Computed values

Calculations on ordered Ca0.5Ba0.5O2 in #14 with r²SCAN+D4 yield a CBM effective mass of 0.85 m_0.
With rev-vdW-DF2, we obtain for hafnium germanate in #115 a CBM effective mass of 0.25 m_0.
With revPBE+D3(BJ), we obtain for AlB5N6 in #155 (+2% biaxial strain in the (0001) plane) a CBM effective mass of 0.98 m_0.
Calculations on ordered AlAs0.5Sb0.5 in #216 (-0.5% biaxial strain in the (001) plane) with GGA-PBEsol yield a CBM effective mass of 0.10 m_0.
Calculations on BiLi2AsF12 in #2 with GGA-PBEsol yield a CBM effective mass of 1.94 m_0.
Calculations on AlHgLuC2 in #115 with optB88-vdW yield a CBM effective mass of 0.19 m_0.
With GGA-PBEsol, we obtain for AlInSc2N4 in #12 (+1.6% uniaxial strain along [100]) (remark: doubtful) a CBM effective mass of 0.61 m_0.
With LDA, we obtain for Zn3Cd2S3Se2 in #160 (-1.6% biaxial strain in the (0001) plane) a CBM effective mass of 0.11 m_0.